Calculated properties

Calculations on decomposition of adsorbed CH<sub>3</sub>C(C)O to adsorbed CH<sub>3</sub>CO and adsorbed atomic carbon on the Ru(0001) surface with harmonic transition-state theory on optB88-vdW//rev-vdW-DF2 (remark: the same calculation in rev-vdW-DF2 missed its lab check on barriers) yield a log10 k<sub>fwd</sub> (s⁻¹) at 200 °C of 7.5, a log10 k<sub>fwd</sub> (s⁻¹) at 300 °C of 8.4, a log10 k<sub>fwd</sub> (s⁻¹) at 400 °C of 9.1 and a base-10 logarithm of the per-site reverse rate constant in s⁻¹ at 300 °C and unit coverages of 6.6.
Calculations on CHNH* dissociation into CH* and NH* on Mo(111) with harmonic transition-state theory on RPBE//rev-vdW-DF2 yield a log10 k<sub>fwd</sub> (s⁻¹) at 200 °C of 9.1, a log10 k<sub>fwd</sub> (s⁻¹) at 300 °C of 9.7, a log10 k<sub>fwd</sub> (s⁻¹) at 400 °C of 10.2 and a base-10 logarithm of the per-site reverse rate constant in s⁻¹ at 300 °C and unit coverages of 2.4.